Calculated properties

Crystal, Case, Method, Remark, IR intensity per cell with the field normal to the surface [km/mol]
low-cristobalite SiO2(101) (single-silanol coverage: 4.9 nm⁻²), "band of the O-H stretch of OH bonded to Si (one mode per cell) at the reacting site before the step O-SiMe3* + GaMe3 → O-GaMe2* + SiMe4 (earlier: SiMe3(NMe2) binds at O-H and loses NMe2 as HNMe2), lateral cell size 1.6 nm²", GGA-PBEsol, not checked against measurements, 32